{"formula": "La5Pt3", "sg": "P63/mcm", "xc": "r²SCAN", "interband part of Im ε(ω) at a photon energy of 3 eV": 7.4, "interband part of Im ε(ω) at a photon energy of 5 eV": 8.6}